Crystal & Case & Functional & Remark & Wall energy [mJ/m²] \\
\hline
180° domain wall on the (100) plane of Pca2_1 Hf0.5Zr0.5O2 & with the tetragonal pattern kept and the polar layers shifted by half a cell, cations ordered in planes that alternate along a & r2SCAN+rVV10 & not checked against measurements; the functionals may have ended in unlike forms of the wall & 435.5 \\